Computed values

Formula & Symmetry & Functional & Incompressibility [GPa] \\
\hline
LaTi2SnC & P4/mmm & GGA-PBEsol & 106 \\
BaCo2Sn2 & I4/mmm & GGA-PBEsol & 63 \\
orthorhombic PbSi$_3$ & Fmm2 & PET-OMAD-S (machine-learned potential) & 59 \\
PbCd3Se2Te2 & Cm & PET-OMAD-S (machine-learned potential) & 31 \\
monoclinic Zr$_2$V$_2$CN$_3$ & Pm & PET-MAD-S 1.6 (machine-learned potential) & 217 \\
rhombohedral IrPtNiSi$_3$ & R3m & HSE06 hybrid DFT & 153 \\
Cs2AlBr5 & P4/mmm & GGA-PBEsol & 11 \\
orthorhombic AlB$_2$PAs$_2$ & Imm2 & PET-OMat-S (machine-learned potential) & 108 \\